At the transition-state theory on rev-vdW-DF2//r2SCAN+rVV10 (no better than guessing on published processes) level, the initial uptake of trichloro(cyclopentadienyl)hafnium after the inhibitor (dimethylamino)trimethylsilane (100 Pa; a layer with a one-molecule gap in each cell wherever it stays) on clean Cu(111) vs. amorphous HfO2 with 6.7 OH/nm² (precursor gas at 10 Pa) (remark: this method missed its lab check on sticking probabilities; first steps on ideal surfaces, not a film's selectivity; one patch of a glass that a learned potential made; the limits are for a further step that takes 1 s or no time; this approach missed its lab check on selectivity; uptake on HfO2 is rough) shows a lower bound on the base-10 logarithm of the uptake rate on Cu(111) relative to HfO2 at 150 °C of -2.8, a lower bound on the base-10 logarithm of the uptake rate on Cu(111) relative to HfO2 at 250 °C of -4.5, an upper limit of log10(R_Cu(111)/R_HfO2) for uptake at 150 °C of 6.8 and an upper limit of log10(R_Cu(111)/R_HfO2) for uptake at 250 °C of 6.0.